Formula, Space group, Theory, Formation energy [eV per atom]
orthorhombic RbLiHfF6, #62, DFT-r2SCAN, -3.69
scheelite hafnium germanate, -, DFT-r2SCAN, -2.83
hexagonal Zr3Mo3P2S, #189, DFT-PBE, -0.92
orthorhombic Te2SO7, #31, r2SCAN+rVV10, -1.27